First-principles data

At the sX-LDA level, ordered HgAl0.5In3.5Sb4Te [Pm] (remark: doubtful: it includes the strain energy of another functional's geometry) shows a ΔH_mix relative to HgIn4Sb4Te (R3m) and HgAl4Sb4Te (R3m) of 6.308 meV/atom.